DFT results

diffusion Monte Carlo on cohesion (with LDA's fixed nodes, against r²SCAN) run on ordered CaSe0.25S0.75 [Pm-3m] finished: ΔE_coh (DMC − DFT) = -0.17 eV/atom
diffusion Monte Carlo on cohesion (with LDA's fixed nodes, against r²SCAN+rVV10) run on Ba2CaI6 [P21/c] finished: ΔE_coh (DMC − DFT) = -0.19 eV/atom